Calculated properties

We ran HSE06 on r²SCAN geometries on an O atom (bonded to 3 In at 2.02 to 2.21 Å) in InGaZnO4 in the amorphous state (quenched structure 4, no defects) (remark: such values missed their lab check; a learned potential made the glass) and found that its quadrupole coupling C_Q of ¹⁷O is 5.57 MHz.